Calculated properties

Task: estimate the optB86b-vdW on r2SCAN geometries result for Ag migration by the interstitial mechanism in TaB2 (P6/mmm) (remark: not checked against measurements).
Answer: Em in the (001) plane 3.47 eV, upper limit on the migration energy for diffusion in all three dimensions 4.34 eV, formation energy of the highest transition state for Ag migration, referenced to bulk Ag 12.69 eV, true interstitial energy above the ground-state configuration on a host lattice site 4.19 eV and migration barrier for purely interstitial diffusion, without occupying a host lattice site 0.12 eV

Task: estimate the RPBE result for diffusion of the pair of substitutional Nb and a vacancy on Al sites in bulk CsCl-type IrAl (remark: not checked against measurements).
Answer: energy barrier for migration 3.49 eV

Q: What does PBEsol on r2SCAN geometries give for Mn migration by the vacancy mechanism in OsAl (Pm-3m) (on Os's site, paired with a vacancy of Os) (remark: not checked against measurements; an upper bound; activation energies built on it missed their lab check)?
A: The Em (3D) is 3.01 eV and the energy of the highest solute–vacancy exchange transition state above the lowest-energy solute–vacancy pair is 2.26 eV.

Q: What does RPBE give for diffusion of the interstitial B along the Σ5 (210)[001] symmetric tilt grain boundary in L12 Al3Sc (remark: not checked against measurements)?
A: The migration energy barrier in the [001] direction is 0.62 eV, the migration energy barrier in the [1-20] direction is 1.03 eV, the migration barrier along the easiest direction, referenced to bulk is -0.94 eV and the migration barrier in the easiest direction minus the bulk's, plus the segregation energy is -1.66 eV.

Task: estimate the r²SCAN result for migration of the Br interstitial in fluorite CaF2 (path: the lowest for long-range travel within one plane, charge -1) (remark: not checked against measurements).
Answer: diffusion energy barrier 0.32 eV, migration volume ΔVm = ∂Em/∂P -6.1 Å3, dE_m/dε for in-plane biaxial strain, (001) plane (ε > 0 in tension, min. over orientations) -5 meV/%, strain derivative of the migration barrier for biaxial strain in the (001) plane (tensile positive), maximum over orientations 76 meV/%, minimum strain derivative of the migration barrier over orientations, uniaxial stress along [110] (tensile strain positive) -85 meV/% and maximum strain derivative of the migration barrier over orientations, uniaxial stress along [110] (tensile strain positive) 82 meV/%

Q: What does RPBE give for the Si adatom on the Si-terminated (112) surface of C11b MoSi2 (top atoms shifted to the lowest form found in the cut's own cell) (remark: the same calculation in r2SCAN missed its lab check on pure metals' adatoms; may depend on the cell's size; this form of the face wouldn't be stable in equilibrium)?
A: The Em (⊥ [11-1]) is 0.64 eV.

Task: estimate the PBEsol on r2SCAN geometries result for vacancy-mediated Ag diffusion in AlRh (Pm-3m, No. 221) (on Rh's site, paired with a vacancy of Rh) (remark: not checked against measurements; an upper bound; activation energies built on it missed their lab check).
Answer: Em (3D) 3.45 eV and energy of the highest solute–vacancy exchange transition state above the lowest-energy solute–vacancy pair 2.30 eV

Q: What does r²SCAN give for migration of the Ti interstitial in cubic BAs (path: the lowest for long-range travel, charge 0) (remark: a doubtful electronic state; not checked against measurements)?
A: The diffusion energy barrier is 2.89 eV, the migration volume ΔVm = ∂Em/∂P is 7.4 Å3, the dE_m/dε for in-plane biaxial strain, (001) plane (ε > 0 in tension, min. over orientations) is -134 meV/%, the strain derivative of the migration barrier for biaxial strain in the (001) plane (tensile positive), maximum over orientations is -75 meV/%, the minimum strain derivative of the migration barrier over orientations, uniaxial stress along [110] (tensile strain positive) is -173 meV/% and the maximum strain derivative of the migration barrier over orientations, uniaxial stress along [110] (tensile strain positive) is 78 meV/%.